Calculated properties

Calculations on LaMgNi2Ga2 (P-3m1) with HSEsol yield a B_0 of 91 GPa.
Calculations on Nb3Al5 (Pmmm) with HSE06 yield an electronic density of states near the Fermi level (within about 0.2 eV) of 0.410 states/eV per atom.
With PBEsol, we obtain for CaCu4Tl (F-43m) a B_0 of 96 GPa.
With r²SCAN, we obtain for NbRuRhAl (P4mm) a ρλ figure of merit for basal-plane transport of 10.39 10⁻¹⁶ Ω m² and a product of resistivity and electron mean free path along the c direction of 12.28 10⁻¹⁶ Ω m².
With HSE06, we obtain for ordered GaP0.25As0.5Sb0.25 (Pmm2) a calculated E_g of 1.0 eV.
Calculations on Ti2NiB2 (P4/mbm) with SevenNet-0 (machine-learned potential) (remark: without LO-TO splitting) yield a highest optical phonon frequency at Γ of 849 cm-1.
With HSE06, we obtain for CuNiGe3O8 (Cm) (-1.5% biaxial strain in the (100) plane) a distance from O to its farthest first-shell neighbor of 2.105 Å and a perpendicular strain ε_⊥ along the (100) normal of 1.039 %.
With PBEsol, we obtain for nitrate of potash (KNO3) (R3m) a frequency of the lowest Γ-point optical mode (negative values denote imaginary frequencies) of 92.86 cm-1.
Calculations on IrRhPt10 (C2/m) (+3% biaxial strain in the (001) plane) with r²SCAN (remark: doubtful) yield an energy difference ΔE with respect to the unstrained lattice of 20.20 meV atom⁻¹.
Calculations on La5Nb2O12 (C2/m) with MACE-MPA-0 (machine-learned potential) (remark: without LO-TO splitting) yield a highest optical phonon frequency at Γ of 615 cm-1.
With r²SCAN, we obtain for B5N2P2As (I-4m2) (remark: without LO-TO splitting) a highest optical phonon frequency at Γ of 941 cm-1.
With PBE0-1/3, we obtain for ordered Cd0.2Hg0.4Zn0.4Te (R3m) a V/N of 32 Å³ per atom.
With PBEsol, we obtain for calcium chromate(VI) (CaCrO4) (I41/amd) (at 5 GPa) a frequency of the lowest Γ-point optical mode (negative values denote imaginary frequencies) of -49.93 cm-1.
Calculations on Co4Al3Ge (Pmmm) with HSE06 (remark: doubtful) yield a V/N of 12 Å³ per atom.
With PBEsol, we obtain for Cd2AsI (I-42d) (remark: doubtful) a static ε_r of 13.
Calculations on ordered Mg0.25Cd0.5Hg0.25Te (Pm) (at 2 GPa) with HSE06 yield a calculated direct band gap of 1.418 eV.